Calculated properties

CdAl₃₀SiSb₃₂ [P4̄2m] was studied in r2SCAN+rVV10, Reuss's bound at 300 K, where its r2SCAN-calculated K_Reuss at 300 K equals 54.9 GPa.
Within r²SCAN, CuInSeS [Pmm2] is found to have a shear elastic modulus of 25 GPa and a Young's modulus E of 67 GPa.
Within r²SCAN, lutetium bromide [R3̄c] is found to have a conduction-band density of states effective mass of 1.78 mₑ, a density of states effective mass of holes mdh of 1.44 mₑ, a minimum energy separation to the next conduction band for states near the CBM of 0.10 eV, a lightest principal electron mass of 0.75 mₑ, a heaviest principal electron mass of 0.95 mₑ and a magnitude of the exchange splitting of the conduction band edge of 0.00 eV.
Within r2SCAN+U, tribarium tungstate [P2₁/c] (temperature: 300) is found to have a r2SCAN+U Boltzmann-transport lattice thermal conductivity κl along the highest-κ direction at 300 K of 0.96 W/m·K, a r2SCAN+U BTE mean phonon thermal conductivity at 300 K neglecting phonon-isotope scattering of 0.81 W/m·K, a r2SCAN+U BTE 4ph share of heat-carrying phonon scattering at T = 300 K of 15.4 %, a phonon mean free path at 50% cumulative lattice thermal conductivity at 300 K (BTE, r2SCAN+U) of 1.9 nm, a BTE-calculated LTC along the a axis at 300 K using r2SCAN+U of 0.72 W/m·K and a lattice thermal conductivity along the b axis at 300 K (BTE, r2SCAN+U) of 0.96 W/m·K.
CuHg₃O₄ [P4̄] was studied in r2SCAN+U (remark: the magnetic order is undecided), where its maximum local magnetic moment equals 0.65 μB, its magnetisation μ0M equals 0.00 T and its magnetic energy difference ΔE = E_other − EFM (lowest-energy other order) equals -1 meV per magnetic atom.
Within HSE, Ag₃Au₃Ge₁₀P₁₂ [C2] is found to have a calculated minimum direct band gap of 0.92 eV.
Cs₂WOF₆ [Cc] (temperature: 300) was studied in Boltzmann equation in the hybrid HSE06, where its mean frequency-normalised phonon linewidth at 300 K from HSE06 Boltzmann transport equals 25.93 %.
Within r²SCAN, CaHg3Ti4O12 [Im-3] is found to have a magnetic moment of 0.00 μB per atom.
CsNaCaI₃Br [Pnma] was studied in r2SCAN, of the electrons alone, at long wavelengths, where its refractive index equals 1.756 and its birefringence equals 0.019.
Within r2SCAN+rVV10, Ca₂SnGeTe₄ [Pm] (non-spin-polarized) is found to have a volumetric mass density of 5.19 g/cc and an E_coh of 3.77 eV atom⁻¹.
Within r²SCAN, the (311) surface of CoAl2 [Fm-3m] (no spin) is found to have a surface formation energy of 1.63 J/m2.
Within r2SCAN+rVV10, Ca₂HgAsP [Cmc2₁] is found to have a volumetric mass density of 5.39 g/cc, an energy above the convex hull of competing phases of 20 meV per atom and an E_coh of 3.37 eV atom⁻¹.
Within r²SCAN, V₂Os₆C [P3̄m1] is found to have a reflectance at a wavelength of 58.4 nm from time-dependent density functional theory of 38.0 %, a reflectance at a wavelength of 30.4 nm from time-dependent density functional theory of 0.99 %, a TDDFT absorption depth at 58.4 nm of 4.0 nm and a TDDFT absorption depth at 30.4 nm of 19.7 nm.
Within Boltzmann equation in r2SCAN, InGa₂N₃ [Cmc2₁] (temperature: 300) is found to have a mean phonon thermal conductivity at 300 K calculated with the r2SCAN functional of 67.1 W/m·K, a smallest eigenvalue of the κL tensor at 300 K (r2SCAN-BTE) of 64.79 W/m·K, a ratio of maximum to minimum directional lattice thermal conductivity at 300 K from the Boltzmann transport equation with the r2SCAN functional of 1.08, an average phonon linewidth-to-frequency ratio at 300 K from the Boltzmann transport equation with r2SCAN of 0.26 % and a relative coherence contribution to the lattice thermal conductivity at 300 K (BTE, r2SCAN) of 0.20 %.
CoPt [I41/amd] (temperature: 600) was studied in PET-OMat, anharmonic (SCPH), on a structure that the potential relaxed and DFT didn't, where its static ω_min in the supercell (SCPH, ML potential, T = 600 K) equals 30 1/cm, its static frequency of the softest cell-doubling mode at 600 K (SCPH, machine-learned potential) equals 64 1/cm, its lowest static optical phonon frequency at Γ (SCPH, ML potential, 600 K) equals 121 1/cm, its anharmonicity score σ^A with quantum zero-point fluctuations at 600 K from SCPH using an MLIP equals 0.32, its volume at 600 K from SCPH with a machine-learned potential equals 13.80 Å³ per atom and its F_vib(600 K, SCPH, MLIP) equals -173.8 meV per atom.
As measured, NiS (P63/mmc) has a formation enthalpy of -92.8 kJ/mol (NiAs type, 298 K). α-nickel(II) sulfide was studied in r²SCAN, where its E_form equals -0.49 eV atom⁻¹.